Simulation summary

With PBEsol on HSE06 geometries, we obtain for In on Sn's site next to In on Sn's site in rutile SnO2 [P42/mnm] (charge -1, spin 1/2, about Cs symmetry, nucleus: In with 6 O at 2.06 to 2.21 Å, part of the defect, 2.21 Å from the atom with the most spin) (remark: the isotropic part lacks core polarization) an isotropic hyperfine coupling constant a_iso for ¹¹⁵In of -62.6 MHz and an axial component of the ¹¹⁵In hyperfine tensor, (A∥ − a_iso)/2 of -0.97 MHz.
Calculations on one Ar atom in vitreous Y2Si2O7 (at rest in the lowest-energy site of one cell, centered 2.48 Å from the nearest atom of the pristine glass, shortest contact Ar–O 2.78 Å) with r2SCAN+rVV10 (remark: a learned potential made the glass) yield a highest harmonic frequency from the guest-only partial Hessian of 200 1/cm, a 2nd highest harmonic vibrational wavenumber of the guest in the rigid glass of 130 1/cm and a guest harm. vib. freq. (3rd highest, glass fixed) of 120 1/cm.
With PBE0-D3(BJ)//ωB97X-D3(BJ), we obtain for e⁻ + AsH2(bis(trimethylsilyl)amide) → AsH2 + rearranged bis(trimethylsilyl)amide⁺ + 2 e⁻ in the gas phase (hmds: bis(trimethylsilyl)amido) (remark: not checked against measurements) a 0 K thermochemical threshold energy of 8.45 eV.
Calculations on an Al atom (bonded to 4 O at 1.77 to 1.90 Å and 1 F at 1.96 Å; bonded to the added F; 1.8 Å into the amorphous Al2O3 from the interface at the Ga face (0001) of Al0.25Ga0.75N) at a Ga dangling bond (backed by three N) with added F (charge 0; 0.2 Å into the Al0.25Ga0.75N from the interface at the Ga face (0001) of Al0.25Ga0.75N) in a stack of Al2O3 on Al0.25Ga0.75N(0001) with HSE06 ΔSCF (remark: atoms' shifts narrowly missed their lab check; one small model of the interface; the glass has partly ordered; the frozen core made Al's shifts 12% off in test molecules; includes this model's interface dipole) yield a ΔEB(Al 2p) with respect to the mean EB inside the Al0.25Ga0.75N without the defect of 1.22 eV.
Calculations on the (Hf_Al–Ca_Al) defect complex in alpha-alumina (charge +2, spin 1, about C1 symmetry, nucleus: Al with 6 O at 1.79 to 2.20 Å, 2.2 Å from the atom with the most spin) with HSE06 yield a ²⁷Al nuclear quadrupole coupling constant (NQCC) of -6.78 MHz, a quadrupolar asymmetry parameter ηQ of 0.82, a spin-up minus spin-down electron count in the atom's Voronoi cell of -0.006 electrons, an atomic s spin population ρs (PAW sphere) of -0.003 electrons, a spin-up minus spin-down p occupation in the atom's PAW sphere of -0.004 electrons and a d contribution to the site's PAW-sphere spin magnetisation of -0.001 electrons.
Calculations on a Cl atom (in Cl3Nb; bonded to Nb, and to Si of the surface; Cl-Nb 2.54 Å, Cl-surface Si 2.28 Å) of reacted NbCl5 (split into Cl3Nb (on Ni and Si), Cl (on Si) and Cl (on Ni and Si)) on pristine NiSi(010) in the Pnma setting with b as the smallest lattice parameter (coverage = 0.89/nm2) with PBEsol ΔSCF on r2SCAN+rVV10 geometries (remark: not checked against measurements; the thin slab distorts; the surface is metastable, as it has a lower form; other products may be lower) yield a ΔEB(Cl 2p3/2) + Φ(adsorbate-free surface), relative to the average over 5 Cl bonded to Nb in gaseous NbCl5 of -2.18 eV.
Calculations on an O atom (neighbours Zn at 1.97 Å (which has 4 O), Zn at 1.97 Å (4 O), Ga at 2.00 Å (5 O), Zn at 2.08 Å (4 O); 2.56 Å from the defect) at an O vacancy (charge +2; the missing O was bonded to 4 Zn; nearest metals Zn at 1.9 Å, Zn at 2.2 Å, Zn at 2.4 Å, Zn at 2.7 Å and Zn at 2.9 Å) in amorphous mixed oxide of indium, gallium and zinc in the atomic proportions 1:1:2 with r2SCAN ΔSCF (remark: not checked against measurements; a learned potential made the glass; without the cell's charged background, about 0.2 eV higher per unit of positive charge) yield a core-electron binding energy shift ΔCEBE of O 1s from the O mean in the defect-free film of 0.31 eV.
Calculations on an O vacancy near the interface of SiO2 on the polar faces of 4H-SiC (3.1 Å into the amorphous SiO2 from interface 1, the Si face, (0001), of 4H-SiC against SiO2, total charge 0, reaction: Si-Si + HF → Si-F + H-Si) with r²SCAN (remark: one path at one site in one model; not checked against measurements) yield an activation energy of the forward reaction of 0.57 eV, an Ea,rev of 2.45 eV and a reaction energy ΔEr (EFS − EIS) of -1.89 eV.